First-principles data

Calculations on KIF2 [P63/mmc, #194] with DFT-HSE06 yield a crystal density of 3.170 g/cm³, a mean nearest-neighbour (NN) spacing of 2.267 Å, a lattice parameter along the a axis of 4.424 Å and a ⟨d⟩ from the K site to its 6 NNs of 2.762 Å. With DFT-r2SCAN, we obtain for Cd4Zn2Al [I4/mmm, #139] a crystal density of 7.102 g/cm³, a mean nearest-neighbour (NN) spacing of 2.855 Å, a lattice parameter along the a axis of 6.325 Å, a unit-cell parameter c of 7.099 Å and a ⟨d⟩ from the Cd site to its 6 NNs of 2.855 Å. With DFT-r2SCAN, we obtain for Cu3In2 [P-3m1, #164] a crystal density of 8.399 g/cm³, a mean nearest-neighbour (NN) spacing of 2.560 Å, a lattice parameter along the a axis of 4.217 Å, a unit-cell parameter c of 5.397 Å and an average first-shell bond length around the Cu site of 2.658 Å. With DFT-r2SCAN, we obtain for MgGe2Zn2O5 [R3m, #160] a crystal density of 4.567 g/cm³, a mean nearest-neighbour (NN) spacing of 1.983 Å, a lattice parameter along the a axis of 3.232 Å, a unit-cell parameter c of 45.87 Å and a ⟨d⟩ from the Ge site to its 4 NNs of 2.285 Å.